crystal & system & functional & remark & adhesion energy [J m-2] \\
\hline
coincidence interface of Ru(0001) with TiN(001) & 16:11 coincidence cell, rotation angle 4.3°, TiN strained by 3.1% and -0.2% & r2SCAN+rVV10 & the same calculation in r2SCAN missed its lab check; an idealized interface & 2.77 \\